Computed values

compound	space group	system	theory	remark	computed bandgap energy [eV]
Lu2HfO5	P-1	-	r2SCAN	-	4.38
CaAlSiF	P4/nmm	-	HSE06	-	0.12
Ta$_{4}$Ni$_{2}$C$_{3}$	P4/mmm	-	r2SCAN	-	0.00
LaIrAs$_{2}$	Pnma	-	r2SCAN	-	0.00
Ac$_{3}$Fe$_{2}$Mo$_{2}$O$_{13}$	I4/mmm	-	r2SCAN+U	-	0.58
Rb3SeS2	P31m	start: HSE06	GW (G0W0 from HSE06)	-	3.82
Hg$_{2}$O	Pccn	-	r2SCAN+rVV10	-	1.12
Cs2KAgCl6	Fm-3m	-	HSE06	-	1.58
NaRaSF	P4/nmm	-	DD-r2SCANH with spin-orbit coupling	-	5.16
NaLiPt2Zn4	P4/mmm	-	r2SCAN	-	0.00
BeBO$_{2}$F	P2$_{1}$	-	r2SCAN	-	8.19
cubic TmAg2Tl	Fm-3m, no. 225	-	r2SCAN	4f levels left out	0.00